First-principles data

We ran PBEsol on Sr2CaMoO6 in Fm-3m and found that its theoretical density is 4.864 g/cm3, its mean nearest-neighbour distance is 2.137 Å, its lattice constant a is 8.223 Å and its mean distance d$_{avg}$ of the 12 nearest atoms from the Sr site is 2.911 Å.